Computed values

1. In-Ga-Zn oxide (amorphous, 1:3:2 metal atomic ratio), O atom (bonded to 1 In, 1 Ga and 2 Zn at 1.93 to 2.32 Å), defect-free, quenched sample 1: r2SCAN with semicore states (remark: such values missed their lab check; a learned potential made the glass) quadrupole coupling C_Q of ¹⁷O -4.35 MHz
2. low-density non-crystalline InGaZnO₄ (mass density 4.75 g/cm³), O atom (bonded to 3 In and 1 Zn; 3.17 Å from the defect) at an O vacancy holding one H (charge +1; as H on metal; the missing O was bonded to 3 In; nearest metals In at 2.0 Å, In at 2.2 Å, In at 2.3 Å, Ga at 3.2 Å and Zn at 3.6 Å): r2SCAN (remark: such values missed their lab check; a learned potential made the glass) quadrupole coupling C_Q of ¹⁷O 2.65 MHz, field-gradient asymmetry η 0.42